{"compound": "B-doped Si₃Ge (P-4m2, 1.5×10²¹ cm⁻³, 4.17% of Si sites substituted)", "system": "ordered alloy, periodic array of neutral dopants, site beside 4 Si, at the undoped r2SCAN lattice, site symmetry -42m, no spin-orbit coupling", "method": "DFT (r2SCAN)", "remark": "not checked against measurements; another form is close in energy, and other methods may prefer it", "energy of the conduction valley at 0.33 of the way from Γ to Z relative to the band edge (undoped host) [eV]": 0.189, "change on doping in the energy of the conduction valley at 0.33 of the way from Γ to Z relative to the band edge [eV]": 0.076}
{"compound": "Si3Ge (P-4m2) with Sb on 2.08% of the Si sites (7.5×10²⁰ cm⁻³)", "system": "ordered alloy, periodic array of neutral dopants, site beside 2 Si and 2 Ge, at the undoped r2SCAN lattice, site symmetry mm2, no spin-orbit coupling", "method": "HSE06 on r²SCAN geometries", "remark": "not checked against measurements; another form is close in energy, and other methods may prefer it", "energy of the conduction valley at 0.33 of the way from Γ to Z relative to the band edge (undoped host) [eV]": 0.179, "change on doping in the energy of the conduction valley at 0.33 of the way from Γ to Z relative to the band edge [eV]": -0.002}
{"compound": "Si₃Ge (space group P-4m2) in which B replaces 1.56% of the Ge atoms (1.9×10²⁰ cm⁻³)", "system": "periodically doped ordered alloy, neutral impurities, r2SCAN cell parameters from before doping, excluding SOC", "method": "TASK on r²SCAN geometries", "remark": "not checked against measurements", "energy of the conduction valley at 0.33 of the way from Γ to Z relative to the band edge (undoped host) [eV]": 0.254, "change on doping in the energy of the conduction valley at 0.33 of the way from Γ to Z relative to the band edge [eV]": -0.007}
{"compound": "Si3Ge (P-4m2) with As on 3.12% of the Ge sites (3.8×10²⁰ cm⁻³)", "system": "ordered alloy, periodic array of neutral dopants, at the undoped r2SCAN lattice, no spin-orbit coupling", "method": "TASK on r²SCAN geometries", "remark": "not checked against measurements", "energy of the conduction valley at 0.33 of the way from Γ to Z relative to the band edge (undoped host) [eV]": 0.254, "change on doping in the energy of the conduction valley at 0.33 of the way from Γ to Z relative to the band edge [eV]": 0.058}
{"compound": "Si₃Ge (space group P-4m2) in which C replaces 0.694% of the Si atoms (2.5×10²⁰ cm⁻³)", "system": "ordered alloy, periodic array of neutral dopants, site beside 4 Si, at the undoped r2SCAN lattice, site symmetry -42m, no spin-orbit coupling", "method": "DFT (r2SCAN)", "remark": "not checked against measurements; another form is close in energy, and other methods may prefer it", "energy of the conduction valley at 0.33 of the way from Γ to Z relative to the band edge (undoped host) [eV]": 0.189, "change on doping in the energy of the conduction valley at 0.33 of the way from Γ to Z relative to the band edge [eV]": 0.007}
{"compound": "Sn-doped Si₃Ge (P-4m2, 1.5×10²¹ cm⁻³, 12.5% of Ge sites substituted)", "system": "periodically doped ordered alloy, neutral impurities, r2SCAN cell parameters from before doping, excluding SOC", "method": "LAK on r²SCAN geometries", "remark": "not checked against measurements", "energy of the conduction valley at 0.33 of the way from Γ to Z relative to the band edge (undoped host) [eV]": 0.156, "change on doping in the energy of the conduction valley at 0.33 of the way from Γ to Z relative to the band edge [eV]": 0.016}
{"compound": "Si3Ge (P-4m2) with P on 12.5% of the Ge sites (1.5×10²¹ cm⁻³)", "system": "ordered alloy, periodic array of neutral dopants, at the undoped r2SCAN lattice, no spin-orbit coupling", "method": "LAK on r²SCAN geometries", "remark": "not checked against measurements", "energy of the conduction valley at 0.33 of the way from Γ to Z relative to the band edge (undoped host) [eV]": 0.156, "change on doping in the energy of the conduction valley at 0.33 of the way from Γ to Z relative to the band edge [eV]": 0.039}
{"compound": "Si₃Ge (space group P-4m2) in which In replaces 0.694% of the Si atoms (2.5×10²⁰ cm⁻³)", "system": "ordered alloy, periodic array of neutral dopants, site beside 2 Si and 2 Ge, at the undoped r2SCAN lattice, site symmetry mm2, no spin-orbit coupling", "method": "TASK on r²SCAN geometries", "remark": "not checked against measurements; another form is close in energy, and other methods may prefer it", "energy of the conduction valley at 0.33 of the way from Γ to Z relative to the band edge (undoped host) [eV]": 0.254, "change on doping in the energy of the conduction valley at 0.33 of the way from Γ to Z relative to the band edge [eV]": -0.006}
{"compound": "Si₃Ge (space group P-4m2) in which Bi replaces 0.694% of the Si atoms (2.5×10²⁰ cm⁻³)", "system": "ordered alloy, periodic array of neutral dopants, site beside 2 Si and 2 Ge, at the undoped r2SCAN lattice, site symmetry mm2, no spin-orbit coupling", "method": "TASK on r²SCAN geometries", "remark": "not checked against measurements; another form is close in energy, and other methods may prefer it", "energy of the conduction valley at 0.33 of the way from Γ to Z relative to the band edge (undoped host) [eV]": 0.254, "change on doping in the energy of the conduction valley at 0.33 of the way from Γ to Z relative to the band edge [eV]": -0.019}
{"compound": "Al-doped Si₃Ge (P-4m2, 1.5×10²¹ cm⁻³, 4.17% of Si sites substituted)", "system": "ordered alloy, periodic array of neutral dopants, site beside 2 Si and 2 Ge, at the undoped r2SCAN lattice, site symmetry mm2, no spin-orbit coupling", "method": "DFT (r2SCAN)", "remark": "not checked against measurements; another form is close in energy, and other methods may prefer it", "energy of the conduction valley at 0.33 of the way from Γ to Z relative to the band edge (undoped host) [eV]": 0.189, "change on doping in the energy of the conduction valley at 0.33 of the way from Γ to Z relative to the band edge [eV]": 0.006}
{"compound": "Si3Ge (P-4m2) with In on 2.08% of the Ge sites (2.5×10²⁰ cm⁻³)", "system": "ordered alloy, periodic array of neutral dopants, at the undoped r2SCAN lattice, no spin-orbit coupling", "method": "LAK on r²SCAN geometries", "remark": "not checked against measurements", "energy of the conduction valley at 0.33 of the way from Γ to Z relative to the band edge (undoped host) [eV]": 0.156, "change on doping in the energy of the conduction valley at 0.33 of the way from Γ to Z relative to the band edge [eV]": -0.009}
{"compound": "Si₃Ge (P-4m2) doped with 2.5×10²⁰ cm⁻³ phosphorus (2.08% of the Ge sites)", "system": "periodically doped ordered alloy, neutral impurities, r2SCAN cell parameters from before doping, excluding SOC", "method": "TASK on r²SCAN geometries", "remark": "not checked against measurements", "energy of the conduction valley at 0.33 of the way from Γ to Z relative to the band edge (undoped host) [eV]": 0.254, "change on doping in the energy of the conduction valley at 0.33 of the way from Γ to Z relative to the band edge [eV]": 0.005}
{"compound": "Si3Ge (P-4m2) with Sb on 2.08% of the Ge sites (2.5×10²⁰ cm⁻³)", "system": "ordered alloy, periodic array of neutral dopants, at the undoped r2SCAN lattice, no spin-orbit coupling", "method": "LAK on r²SCAN geometries", "remark": "not checked against measurements", "energy of the conduction valley at 0.33 of the way from Γ to Z relative to the band edge (undoped host) [eV]": 0.156, "change on doping in the energy of the conduction valley at 0.33 of the way from Γ to Z relative to the band edge [eV]": 0.022}
{"compound": "Si₃Ge (space group P-4m2) in which Sn replaces 6.25% of the Ge atoms (7.5×10²⁰ cm⁻³)", "system": "periodically doped ordered alloy, neutral impurities, r2SCAN cell parameters from before doping, excluding SOC", "method": "HSE06 on r²SCAN geometries", "remark": "not checked against measurements", "energy of the conduction valley at 0.33 of the way from Γ to Z relative to the band edge (undoped host) [eV]": 0.179, "change on doping in the energy of the conduction valley at 0.33 of the way from Γ to Z relative to the band edge [eV]": 0.007}
{"compound": "Si₃Ge (space group P-4m2) in which Ga replaces 6.25% of the Ge atoms (7.5×10²⁰ cm⁻³)", "system": "periodically doped ordered alloy, neutral impurities, r2SCAN cell parameters from before doping, excluding SOC", "method": "DFT (r2SCAN)", "remark": "not checked against measurements", "energy of the conduction valley at 0.33 of the way from Γ to Z relative to the band edge (undoped host) [eV]": 0.189, "change on doping in the energy of the conduction valley at 0.33 of the way from Γ to Z relative to the band edge [eV]": -0.013}
{"compound": "Si3Ge (P-4m2) with C on 2.08% of the Si sites (7.5×10²⁰ cm⁻³)", "system": "ordered alloy, periodic array of neutral dopants, site beside 4 Si, at the undoped r2SCAN lattice, site symmetry -42m, no spin-orbit coupling", "method": "HSE06 on r²SCAN geometries", "remark": "not checked against measurements; another form is close in energy, and other methods may prefer it", "energy of the conduction valley at 0.33 of the way from Γ to Z relative to the band edge (undoped host) [eV]": 0.179, "change on doping in the energy of the conduction valley at 0.33 of the way from Γ to Z relative to the band edge [eV]": 0.033}
{"compound": "Si3Ge (P-4m2) with P on 4.17% of the Si sites (1.5×10²¹ cm⁻³)", "system": "ordered alloy, periodic array of neutral dopants, site beside 4 Si, at the undoped r2SCAN lattice, site symmetry -42m, no spin-orbit coupling", "method": "LAK on r²SCAN geometries", "remark": "not checked against measurements; another form is close in energy, and other methods may prefer it", "energy of the conduction valley at 0.33 of the way from Γ to Z relative to the band edge (undoped host) [eV]": 0.156, "change on doping in the energy of the conduction valley at 0.33 of the way from Γ to Z relative to the band edge [eV]": -0.065}
{"compound": "Si₃Ge (space group P-4m2) in which Sb replaces 3.12% of the Ge atoms (3.8×10²⁰ cm⁻³)", "system": "periodically doped ordered alloy, neutral impurities, r2SCAN cell parameters from before doping, excluding SOC", "method": "DFT (r2SCAN)", "remark": "not checked against measurements", "energy of the conduction valley at 0.33 of the way from Γ to Z relative to the band edge (undoped host) [eV]": 0.189, "change on doping in the energy of the conduction valley at 0.33 of the way from Γ to Z relative to the band edge [eV]": 0.034}
{"compound": "Si₃Ge (space group P-4m2) in which Bi replaces 6.25% of the Ge atoms (7.5×10²⁰ cm⁻³)", "system": "periodically doped ordered alloy, neutral impurities, r2SCAN cell parameters from before doping, excluding SOC", "method": "HSE06 on r²SCAN geometries", "remark": "not checked against measurements", "energy of the conduction valley at 0.33 of the way from Γ to Z relative to the band edge (undoped host) [eV]": 0.179, "change on doping in the energy of the conduction valley at 0.33 of the way from Γ to Z relative to the band edge [eV]": 0.132}
{"compound": "As-doped Si₃Ge (P-4m2, 1.5×10²¹ cm⁻³, 4.17% of Si sites substituted)", "system": "ordered alloy, periodic array of neutral dopants, site beside 2 Si and 2 Ge, at the undoped r2SCAN lattice, site symmetry mm2, no spin-orbit coupling", "method": "LAK on r²SCAN geometries", "remark": "not checked against measurements; another form is close in energy, and other methods may prefer it", "energy of the conduction valley at 0.33 of the way from Γ to Z relative to the band edge (undoped host) [eV]": 0.156, "change on doping in the energy of the conduction valley at 0.33 of the way from Γ to Z relative to the band edge [eV]": -0.042}
{"compound": "Si₃Ge (space group P-4m2) in which Al replaces 3.12% of the Ge atoms (3.8×10²⁰ cm⁻³)", "system": "periodically doped ordered alloy, neutral impurities, r2SCAN cell parameters from before doping, excluding SOC", "method": "LAK on r²SCAN geometries", "remark": "not checked against measurements", "energy of the conduction valley at 0.33 of the way from Γ to Z relative to the band edge (undoped host) [eV]": 0.156, "change on doping in the energy of the conduction valley at 0.33 of the way from Γ to Z relative to the band edge [eV]": -0.009}
{"compound": "Ga-doped Si₃Ge (P-4m2, 1.5×10²¹ cm⁻³, 12.5% of Ge sites substituted)", "system": "periodically doped ordered alloy, neutral impurities, r2SCAN cell parameters from before doping, excluding SOC", "method": "HSE06 on r²SCAN geometries", "remark": "not checked against measurements", "energy of the conduction valley at 0.33 of the way from Γ to Z relative to the band edge (undoped host) [eV]": 0.180, "change on doping in the energy of the conduction valley at 0.33 of the way from Γ to Z relative to the band edge [eV]": -0.026}
{"compound": "Si3Ge (P-4m2) with Sb on 6.25% of the Ge sites (7.5×10²⁰ cm⁻³)", "system": "ordered alloy, periodic array of neutral dopants, at the undoped r2SCAN lattice, no spin-orbit coupling", "method": "DFT (r2SCAN)", "remark": "not checked against measurements", "energy of the conduction valley at 0.33 of the way from Γ to Z relative to the band edge (undoped host) [eV]": 0.189, "change on doping in the energy of the conduction valley at 0.33 of the way from Γ to Z relative to the band edge [eV]": 0.051}
{"compound": "Si3Ge (P-4m2) with Bi on 12.5% of the Ge sites (1.5×10²¹ cm⁻³)", "system": "ordered alloy, periodic array of neutral dopants, at the undoped r2SCAN lattice, no spin-orbit coupling", "method": "DFT (r2SCAN)", "remark": "not checked against measurements", "energy of the conduction valley at 0.33 of the way from Γ to Z relative to the band edge (undoped host) [eV]": 0.189, "change on doping in the energy of the conduction valley at 0.33 of the way from Γ to Z relative to the band edge [eV]": 0.202}
{"compound": "Si3Ge (P-4m2) with B on 3.12% of the Ge sites (3.8×10²⁰ cm⁻³)", "system": "ordered alloy, periodic array of neutral dopants, at the undoped r2SCAN lattice, no spin-orbit coupling", "method": "DFT (r2SCAN)", "remark": "not checked against measurements", "energy of the conduction valley at 0.33 of the way from Γ to Z relative to the band edge (undoped host) [eV]": 0.189, "change on doping in the energy of the conduction valley at 0.33 of the way from Γ to Z relative to the band edge [eV]": -0.011}
{"compound": "Si₃Ge (space group P-4m2) in which Sb replaces 0.694% of the Si atoms (2.5×10²⁰ cm⁻³)", "system": "ordered alloy, periodic array of neutral dopants, site beside 2 Si and 2 Ge, at the undoped r2SCAN lattice, site symmetry mm2, no spin-orbit coupling", "method": "TASK on r²SCAN geometries", "remark": "not checked against measurements; another form is close in energy, and other methods may prefer it", "energy of the conduction valley at 0.33 of the way from Γ to Z relative to the band edge (undoped host) [eV]": 0.254, "change on doping in the energy of the conduction valley at 0.33 of the way from Γ to Z relative to the band edge [eV]": 0.005}
{"compound": "Si₃Ge (space group P-4m2) in which As replaces 1.56% of the Ge atoms (1.9×10²⁰ cm⁻³)", "system": "periodically doped ordered alloy, neutral impurities, r2SCAN cell parameters from before doping, excluding SOC", "method": "DFT (r2SCAN)", "remark": "not checked against measurements", "energy of the conduction valley at 0.33 of the way from Γ to Z relative to the band edge (undoped host) [eV]": 0.189, "change on doping in the energy of the conduction valley at 0.33 of the way from Γ to Z relative to the band edge [eV]": 0.018}
{"compound": "Si₃Ge (space group P-4m2) in which As replaces 0.694% of the Si atoms (2.5×10²⁰ cm⁻³)", "system": "ordered alloy, periodic array of neutral dopants, site beside 2 Si and 2 Ge, at the undoped r2SCAN lattice, site symmetry mm2, no spin-orbit coupling", "method": "DFT (r2SCAN)", "remark": "not checked against measurements; another form is close in energy, and other methods may prefer it", "energy of the conduction valley at 0.33 of the way from Γ to Z relative to the band edge (undoped host) [eV]": 0.189, "change on doping in the energy of the conduction valley at 0.33 of the way from Γ to Z relative to the band edge [eV]": -0.012}
{"compound": "Si₃Ge (space group P-4m2) in which As replaces 2.08% of the Ge atoms (2.5×10²⁰ cm⁻³)", "system": "periodically doped ordered alloy, neutral impurities, r2SCAN cell parameters from before doping, excluding SOC", "method": "TASK on r²SCAN geometries", "remark": "not checked against measurements", "energy of the conduction valley at 0.33 of the way from Γ to Z relative to the band edge (undoped host) [eV]": 0.254, "change on doping in the energy of the conduction valley at 0.33 of the way from Γ to Z relative to the band edge [eV]": 0.026}
{"compound": "Si₃Ge (space group P-4m2) in which Al replaces 0.694% of the Si atoms (2.5×10²⁰ cm⁻³)", "system": "ordered alloy, periodic array of neutral dopants, site beside 2 Si and 2 Ge, at the undoped r2SCAN lattice, site symmetry mm2, no spin-orbit coupling", "method": "LAK on r²SCAN geometries", "remark": "not checked against measurements; another form is close in energy, and other methods may prefer it", "energy of the conduction valley at 0.33 of the way from Γ to Z relative to the band edge (undoped host) [eV]": 0.156, "change on doping in the energy of the conduction valley at 0.33 of the way from Γ to Z relative to the band edge [eV]": -0.003}
{"compound": "Si₃Ge (space group P-4m2) in which B replaces 2.08% of the Ge atoms (2.5×10²⁰ cm⁻³)", "system": "periodically doped ordered alloy, neutral impurities, r2SCAN cell parameters from before doping, excluding SOC", "method": "DFT (r2SCAN)", "remark": "not checked against measurements", "energy of the conduction valley at 0.33 of the way from Γ to Z relative to the band edge (undoped host) [eV]": 0.189, "change on doping in the energy of the conduction valley at 0.33 of the way from Γ to Z relative to the band edge [eV]": -0.007}
{"compound": "N-doped Si₃Ge (P-4m2, 1.5×10²¹ cm⁻³, 4.17% of Si sites substituted)", "system": "ordered alloy, periodic array of neutral dopants, site beside 4 Si, at the undoped r2SCAN lattice, site symmetry m, no spin-orbit coupling", "method": "DFT (r2SCAN)", "remark": "not checked against measurements; another form is close in energy, and other methods may prefer it", "energy of the conduction valley at 0.33 of the way from Γ to Z relative to the band edge (undoped host) [eV]": 0.189, "change on doping in the energy of the conduction valley at 0.33 of the way from Γ to Z relative to the band edge [eV]": -0.018}